An inhibitor layer of aniline (bound by aniline → C6H6N* + ½ H2) on pristine W(110) (1.48 nm² supercell) was studied in r2SCAN+rVV10 (remark: this method missed its lab check on layers' densities and losses; the full layer's count is a toss-up), where its stepwise reaction energy per added molecule for a coverage increase from 1.3 to 2 molecules/nm² equals -2.76 eV and its stepwise reaction energy per added molecule for a coverage increase from 2 to 2.7 molecules/nm² equals -1.03 eV.
Within r2SCAN, a Zn atom (bonded to 4 O; 3.76 Å from the defect) (the higher in coupling of 2 such) at an O vacancy (charge 0; the missing O was bonded to 1 In, 1 Ga and 2 Zn; nearest metals Ga at 1.7 Å, Zn at 1.7 Å, Zn at 1.9 Å, In at 2.8 Å and Ga at 3.5 Å) in amorphous In-Ga-Zn oxide (In:Ga:Zn = 1:3:6) (remark: such values missed their lab check; a learned potential made the glass) is found to have a ⁶⁷Zn NMR quadrupolar coupling parameter C_Q of 18.0 MHz and an EFG tensor asymmetry of 0.72.
Within B2GP-PLYP-D3(BJ)//ωB97X-D3(BJ), gaseous Ru(CO)(PMe3)⁻ (doublet, anion of: carbonyl(trimethylphosphine)ruthenium) is found to have a quartet–doublet electronic energy gap (E_Q − E_D) of 0.87 eV.
Within rev-vdW-DF2, B2* → 2 B* on the Al-terminated (110) surface of Al₃Ta (remark: not checked against measurements) is found to have a reaction energy E_rxn, non-interacting separate adsorbates of 1.67 eV.
An O atom (bonded to 2 In and 2 Zn; 2.87 Å from the defect) at an O vacancy holding one H (charge +1; as H on metal; the missing O was bonded to 2 In and 1 Zn; nearest metals In at 2.0 Å, In at 2.1 Å, Zn at 2.2 Å, Zn at 3.1 Å and Ga at 3.2 Å) in low-density amorphous structure of InGaZnO₄ at 5.24 grams per cubic centimetre was studied in r2SCAN (remark: such values missed their lab check; a learned potential made the glass), where its nuclear quadrupole coupling constant C_Q of ¹⁷O equals -1.81 MHz and its EFG tensor asymmetry equals 0.44.
Within PBEsol, randomly distributed N interstitials in Al₃Sc in Pm3̄m (5.8 defects per 100 lattice sites) is found to have a typical nearest-neighbor distance d(N–N) of 3.59 Å, a typical nearest-neighbor distance from N to Sc of 2.16 Å, a typical nearest-neighbor distance from N to Al of 2.01 Å, a typical nearest-neighbor distance d(Sc–Sc) of 4.00 Å, a typical nearest-neighbor distance from Sc to Al of 2.85 Å and a typical nearest-neighbor distance d(Al–Al) of 2.86 Å.
Within B2GP-PLYP-D3(BJ)//ωB97X-D3(BJ), gaseous Ni(O2CH) (name: (formato)nickel) (remark: not checked against measurements) is found to have a VIE of 8.91 eV and an adiabatic ionisation potential (AIP) of 8.75 eV.
Within rev-vdW-DF2, the band of the antisymmetric Si-O stretch of O bonded to two Si (mixed with the Si-O stretch of OH bonded to Si; the lower in wavenumber of 2 such; one mode per cell) at the reacting site after the step O-H* + O-SiMe2(NMe2)* → (O)2SiMe2* + HNMe2 (earlier: SiMe2(NMe2)2 binds at O-H and loses NMe2 as HNMe2) on amorphous SiO2 with 4.1 OH per nm² (1.5 nm² cell) (remark: not checked against measurements; one small patch, and a learned potential made the glass; the product may have lower forms) is found to have an infrared intensity per cell for polarization perpendicular to the surface of 4.6 km/mol.